Crystal & System & Functional & Remark & Energetically favored charge state with E$_{F}$ at the VBM of germanium [e] & q at E$_{F}$ = E$_{CBM}$ of Ge [e] \\
\hline
Ge vacancy near the GeO$_{2}$/Ge(001) interface & Ge side of interface 1, 5.1 Å in, site bound to 4 Ge & r²SCAN & one site in one model; shallow levels aren't counted & -1 & -2 \\